Simulation summary

At the r²SCAN level, an O atom (bonded to 1 In and 3 Zn at 1.95 to 2.16 Å) in indium zinc oxide (amorphous, 1 In per 1 Zn) (quenched, defect-free, sample ID 4) (remark: such values missed their lab check; a learned potential made the glass) shows a ¹⁷O quadrupolar coupling constant C_Q of 2.98 MHz and a quadrupole asymmetry parameter η of 0.53.

According to r²SCAN, an O atom (bonded to 1 In and 2 Zn; 3.77 Å from the defect) at an O vacancy (charge 0; the missing O was bonded to 1 In, 1 Ga and 2 Zn; nearest metals Zn at 1.7 Å, Ga at 1.8 Å, Zn at 2.3 Å, In at 2.4 Å and Zn at 2.9 Å) in melt-quenched amorphous InGaZnO4 (quench rate 3 K/ps) (remark: such values missed their lab check; a learned potential made the glass) has a ¹⁷O quadrupolar coupling constant C_Q of 3.58 MHz and a quadrupole asymmetry parameter η of 0.19.

At the LAK on r2SCAN geometries level, an O atom (bonded to 4 In; 3.00 Å from the defect) at interstitial H (charge -1; as H on metal; nearest metals In at 1.9 Å, In at 2.3 Å, In at 2.7 Å, In at 3.2 Å and Ga at 3.4 Å) in amorphous In-Ga oxide (In:Ga = 1:1) (remark: such values missed their lab check; a learned potential made the glass; usually not the lowest form at this charge) shows a ¹⁷O quadrupolar coupling constant C_Q of 3.85 MHz.

According to HSE06 on r2SCAN geometries, an O atom (bonded to 1 In, 1 Ga and 1 Zn; 2.50 Å from the defect) at interstitial H (charge +1; as a hydroxyl; nearest metals Ga at 2.4 Å, In at 2.4 Å, In at 2.7 Å, Zn at 2.8 Å and Zn at 3.0 Å) in amorphous In-Ga-Zn-O (In:Ga:Zn = 2:1:2) (remark: such values missed their lab check; a learned potential made the glass; the sign means little, as η is near 1) has a ¹⁷O quadrupolar coupling constant C_Q of -4.87 MHz.

According to HSE06 on r2SCAN geometries, an O atom (bonded to 1 In and 2 Ga at 1.84 to 2.10 Å) in indium gallium oxide (amorphous, 1 In per 2 Ga) (quenched, defect-free, sample ID 1) (remark: such values missed their lab check; a learned potential made the glass) has a ¹⁷O quadrupolar coupling constant C_Q of 4.47 MHz.

At the r²SCAN level, an O atom (bonded to 3 In and 1 Ga; 2.99 Å from the defect) at an O vacancy (charge 0; the missing O was bonded to 4 In; nearest metals In at 1.7 Å, In at 1.9 Å, In at 2.4 Å, In at 2.7 Å and In at 3.6 Å) in amorphous In-Ga-Zn oxide (In:Ga:Zn = 2:1:1) (remark: such values missed their lab check; a learned potential made the glass) shows a ¹⁷O quadrupolar coupling constant C_Q of 4.09 MHz and a quadrupole asymmetry parameter η of 0.47.

At the r2SCAN with semicore states level, an O atom (bonded to 1 In, 1 Ga and 2 Zn at 1.82 to 2.27 Å) in amorphous In-Ga-Zn-O (In:Ga:Zn = 1:1:2) (quenched, defect-free, sample ID 4) (remark: such values missed their lab check; a learned potential made the glass) shows a ¹⁷O quadrupolar coupling constant C_Q of 3.19 MHz.

According to r²SCAN, an O atom (bonded to 4 In; 3.13 Å from the defect) at an O vacancy (charge 0; the missing O was bonded to 4 In; nearest metals In at 1.9 Å, In at 2.1 Å, In at 2.3 Å, In at 2.3 Å and In at 3.4 Å) in amorphous In-Ga-Zn-O (In:Ga:Zn = 10:1:1) (remark: such values missed their lab check; a learned potential made the glass) has a ¹⁷O quadrupolar coupling constant C_Q of -1.86 MHz and a quadrupole asymmetry parameter η of 0.46.